Zr3TiAl8 in R3m
functional: r²SCAN
optical reflectivity R at 450 nm: 54 %
optical reflectivity R at 550 nm: 56 %
optical reflectivity R at 633 nm: 57 %
optical reflectivity R at 650 nm: 58 %